First-principles data

compound, space group, case, functional, result
LaAuOS, Cmme, -, r2SCAN meta-GGA, a 5.857 Å; b lattice parameter 5.870 Å; c lattice constant 9.091 Å
dihafnium silicide, I4/mcm, "substitutional magnesium impurity at the silicon site, 1 of 8 replaced", r2SCAN meta-GGA, a 6.599 Å; c lattice constant 5.211 Å; average of the 10 shortest interatomic distances from the doping site 2.832 Å; change in average atomic volume 2.050 %
germania, Ama2, "substitutional phosphorus impurity at the oxygen site (site 2 of 3), 1 of 24 replaced", HSE06 hybrid DFT, a 8.843 Å; b lattice parameter 9.084 Å; c lattice constant 5.103 Å; average of the 2 shortest interatomic distances from the doping site 2.291 Å; change in average atomic volume 1.773 %
Ca2Mn2O2SSe, P1, "Fe substituting for Mn (9-fold site), 1 in 8", HSE06 hybrid DFT, a 5.878 Å; b lattice parameter 7.043 Å; c lattice constant 7.653 Å; average of the 2 shortest interatomic distances from the doping site 1.906 Å; change in average atomic volume -0.359 %
Ca2MnI6, -, "substitutional cobalt impurity at the manganese site in a sheet, 1 of 4 replaced", r2SCAN meta-GGA, a 7.606 Å; vertical distance between the top and bottom atoms 3.454 Å; average of the 6 shortest interatomic distances from the doping site 2.853 Å; change in the in-plane area per atom -0.491 %
Y2Au4ZnGa3, P-4m2, -, r2SCAN meta-GGA, a 4.291 Å; c lattice constant 10.59 Å
InGa4BP6, Cm, -, HSE06 hybrid DFT, "a 19.84 Å; b lattice parameter 3.799 Å; c lattice constant 6.619 Å; mass density 4.166 g/cm³; mean nearest-neighbor separation 2.244 Å; ∠(a, c) of the conventional cell 109.4 °"
rubidium triiodide, Pnma, "substitutional sodium impurity at the rubidium site, 1 of 8 replaced", r2SCAN meta-GGA, a 10.82 Å; b lattice parameter 6.706 Å; c lattice constant 9.984 Å; average of the 10 shortest interatomic distances from the doping site 3.862 Å; change in average atomic volume -1.043 %